Calculated properties

CdZn5Te6 [P1], neutral Te vacancy (site 3 of 6), 24-atom cell by HSE06@PBE → calculated largest spacing between adjacent energy levels near the Fermi level 1.867 eV, calculated energy of the lowest unoccupied state relative to the highest occupied state 1.867 eV
monoclinic Si₂CGe [Cm] by PBEsol → electronic density of states near the Fermi level (within about 0.4 eV) 0.188 states/eV per atom